Compound & Symmetry & Case & Method & Density-of-states mass of the holes in HSE06 [mₑ] \\
\hline
ThHfN$_2$Te & I$\bar{4}$m2, no. 119 & - & HSE06 with spin-orbit coupling where it matters, at 300 K & 2.91 \\
Cu$_2$BeSiSe$_4$ & I$\bar{4}$, no. 82 & - & HSE06 with spin-orbit coupling where it matters, at 300 K & 0.59 \\
ZnInAl$_4$As$_5$Te & Pmc2$_1$, no. 26 & carriers: holes & HSE06 with spin-orbit coupling where it matters, at 300 K & 0.47 \\
rock salt MgSe & - & - & HSE06 with spin-orbit coupling where it matters, at 300 K & 1.47 \\
Cd$_2$Zn$_2$TeSe$_3$ & C2, no. 5 & - & HSE06 with spin-orbit coupling where it matters, at 300 K & 0.62 \\
CdBeTe$_2$ & I$\bar{4}$2d, no. 122 & - & HSE06 with spin-orbit coupling where it matters, at 300 K & 0.54 \\
Be$_2$SeS & P3m1, no. 156 & - & HSE06 with spin-orbit coupling where it matters, at 300 K & 0.59 \\
Ca$_2$Mg$_3$ZnAs$_2$P$_2$ & Pm, no. 6 & carriers: holes & HSE06 with spin-orbit coupling where it matters, at 300 K & 0.58 \\
BeCdSn$_2$P$_4$ & I$\bar{4}$, no. 82 & - & HSE06 with spin-orbit coupling where it matters, at 300 K & 0.47 \\
Zn2Be2Se3S & Pmn21 & - & HSE06 with spin-orbit coupling where it matters, at 300 K & 0.64 \\
SrBePH & P3m1, no. 156 & - & HSE06 with spin-orbit coupling where it matters, at 300 K & 0.73 \\
Al$_4$Sb$_2$Te$_2$Se & Cmc2$_1$, no. 36 & carriers: holes & HSE06 with spin-orbit coupling where it matters, at 300 K & 0.80 \\